Calculated properties

crystal; symmetry; case; method; remark; result
Li2CuSn; F-43m; Ni substituting for Cu, 25% Ni; LDA; doubtful; density of states within about 0.4 eV of the Fermi energy 0.334 states/eV per atom
TiZrNbN3; Fmm2, no. 42; -; revPBE; -; density of states within about 0.4 eV of the Fermi energy 0.455 states/eV per atom
LaCrGe3; P63/mmc, no. 194; Mn_Cr center, 16.7% Mn doping; PBE; -; "density of states within about 0.4 eV of the Fermi energy 0.433 states/eV per atom; spin polarization near EF -12.01 %; total magnetic moment per cell 7.269 μB; maximum local spin moment 1.580 μB"
zincblende SnGe; -; Sn_Ge⁰ center, supercell size: 32 atoms; revPBE; -; density of states within about 0.4 eV of the Fermi energy 0.081 states/eV per atom
NaCl-type LaSb; -; V_Sb⁰ center, supercell size: 32 atoms; PBE+D3(BJ); -; density of states within about 0.4 eV of the Fermi energy 0.330 states/eV per atom
SiSn; I-4m2, no. 119; B_Si center (next to 4 Si), 16.7% B doping; r2SCAN; -; density of states within about 0.4 eV of the Fermi energy 0.191 states/eV per atom
TaMoS3Se; P3m1, no. 156; -; RPBE; -; density of states within about 0.4 eV of the Fermi energy 0.350 states/eV per atom
ZrCl3; P63/mcm, no. 193; -; r2SCAN; doubtful; density of states within about 0.4 eV of the Fermi energy 0.259 states/eV per atom